First-principles data

r2SCAN predicts that FeGa2Al6 [P-62m] has a calculated band gap of 0.00 eV.

r2SCAN gives a (100)-oriented film of Ni2AuZn (thickness ≈ 8 Å, indices referred to the ordered cell, Pt substituted for the outermost Au) a calculated band gap of 0.00 eV.

HSE06 gives a (10-11)-oriented film of Sr4In2Ga (≈14-Å-thick layer, indices in the ordered crystal's lattice basis) a calculated band gap of 0.00 eV.

r2SCAN+SOC gives the (100) surface of AgAl3 [P4/nmm] (12.9 Å film) a calculated band gap of 0.00 eV.